Computed values

HSE run on Cd3Zn2SSe4 (Imm2) finished: calculated energy band gap = 1.83 eV
HSE run on δ-TaNO finished: calculated energy band gap = 2.60 eV; vs experiment: TaNO (P21/c): band gap 2.5 eV (approximate value)
PBE0 run on copper silver cobalt bromide CuAgCoBr4 (I-4), under uniaxial strain of +3% in the [110] direction finished: calculated energy band gap = 3.79 eV
GGA-PBEsol run on AlB2N3 (I-4m2), external pressure of 3 GPa finished: calculated energy band gap = 3.02 eV
MS2 run on potassium indium chloride K3InCl6 (R-3) finished: calculated energy band gap = 4.44 eV
BEEF-vdW run on Ca-Pt-Bi compound Ca2PtBi3 (R32) finished: calculated energy band gap = 0.00 eV
LDA run on Sr-Ag compound SrAg (Pm-3m), using the SrMg cell parameters finished: calculated energy band gap = 0.00 eV
PBEsol+DMFT run on Sc-Nb-Mn compound ScNb2Mn3 (P4/mmm), external pressure of 8 GPa finished: calculated energy band gap = 0.00 eV
HSE run on Sr-Pd-Cu compound SrPdCu2 (R-3m) finished: calculated energy band gap = 0.00 eV
LDA run on V3Ti2CN4 (P-6m2) finished: calculated energy band gap = 0.00 eV
vdW-DF2 run on KInC2O6 (R-3) finished: calculated energy band gap = 2.94 eV
AM05 run on W-Al compound WAl5 (R-3c) finished: calculated energy band gap = 0.00 eV
HSE run on Ta3V2CN4 (P-6m2) finished: calculated energy band gap = 0.00 eV
HSE run on cesium copper carbide CsCuC2 (P4_2/mmc), under uniaxial strain of -0.75% in the [110] direction finished: calculated energy band gap = 2.86 eV
r²SCAN0 run on Al3As2Bi (P3m1) finished: calculated energy band gap = 1.53 eV
HISS run on GaBr2I (P6_3/mmc) finished: calculated energy band gap = 2.12 eV
WC run on Ti3Ru4Cu (Pmmm), on the lattice of Ti3Ru4Al finished: calculated energy band gap = 0.00 eV
HSE run on zinc silicide Zn3Si (P6_3/mmc) finished: calculated energy band gap = 0.00 eV
DD-PBE0 run on scandium magnesium oxide Sc2MgO4 (R3m) finished: calculated energy band gap = 5.47 eV
HSE run on Zn2Si2PAs3 (C2), biaxially strained by +3% in the (001) plane finished: calculated energy band gap = 1.62 eV
B1WC run on MgCN2 (P6_3/mmc), +1.5% shear deformation between [1-100] and [11-20] finished: calculated energy band gap = 4.85 eV
HSE run on magnesium zinc indium selenide MgZn2In2Se6 (P1) finished: calculated energy band gap = 1.89 eV
GGA-PBEsol run on calcium cobalt platinum oxide CaCoPtO6 (P312) finished: calculated energy band gap = 0.00 eV
HSE run on ZnCs2SiTe4 (I-42m) finished: calculated energy band gap = 2.07 eV